First-principles data

Q: What does r²SCAN with HSE06 band edges give for Si-site Cu in GeSi₃ in P4̄m2 (ordered alloy, 2g site coordinated by 2 Si and 2 Ge, mean distance 2.38 Å) (remark: this method missed its lab check)?
A: The most positive stable charge is 0.00 e.

Task: estimate the r²SCAN+rVV10 result for ZrO₂:B (Pca2₁, 12.5% cation-site substitution, 3.12% of O sites vacant for charge balance) (fully relaxed Zr₂₈B₄O₆₂ supercell, one special quasi-random structure) (remark: the polar phase is strongly distorted).
Answer: average low-frequency dielectric constant at constant strain 23.6, εa at fixed strain (static, long axis) 19.5, static relative permittivity εr along the b axis at constant strain 23.3 and static relative permittivity εr along the polar c-axis at constant strain 27.9

Q: What does DFT (r2SCAN) give for metallic silver in Fm3̄m (pure shear stress on the (001) plane in the [100] direction)?
A: The volume strain εV under 1.4% applied shear strain is 0.0 %, the volume strain εV under 3.5% applied shear strain is 0.1 %, the volume strain εV under 7% applied shear strain is 0.4 %, the volume strain εV under 8.8% applied shear strain is 0.6 %, the volume strain εV under 10.5% applied shear strain is 0.8 % and the volume strain εV under 11.4% applied shear strain is 0.9 %.

Q: What does r²SCAN ΔSCF give for an O atom (neighbours Ga at 1.83 Å (which has 5 O), Ga at 1.93 Å (5 O), In at 2.15 Å (5 O); 1.93 Å from the defect) at an O vacancy holding one H (charge -1; as H on metal; the missing O was bonded to 1 In and 2 Ga; nearest metals Ga at 1.6 Å, Ga at 2.2 Å, In at 2.5 Å, Ga at 2.7 Å and Ga at 3.5 Å) in non-crystalline In–Ga–Zn oxide with [In]:[Ga]:[Zn] = 2:3:1 (remark: not checked against measurements; a learned potential made the glass; it may ionize in a larger cell; metals trap two of the electrons, and in HSE06 such forms are almost never as stable as charge +1; without the cell's charged background, about 0.2 eV higher per unit of positive charge)?
A: The EB(O 1s) − ⟨EB(O 1s, defect-free film)⟩ is -0.68 eV.